monoclinic TaCoSe2 (space group P2_1/c) / r2SCAN+rVV10 / plasma frequency 0.43 eV / rms Fermi velocity 1.42 ×10⁵ m/s / resistivity times mean free path 408 ×10⁻¹⁶ Ω m² / lowest plasma frequency 0.35 eV / highest plasma frequency 0.53 eV / resistivity times mean free path along best axis 291 ×10⁻¹⁶ Ω m²
monoclinic ZnAg3Ca3 (space group C2/m) / r2SCAN meta-GGA / plasma frequency 3.73 eV / rms Fermi velocity 5.31 ×10⁵ m/s / resistivity times mean free path 20.3 ×10⁻¹⁶ Ω m² / lowest plasma frequency 2.92 eV / highest plasma frequency 4.09 eV / resistivity times mean free path along best axis 17.0 ×10⁻¹⁶ Ω m²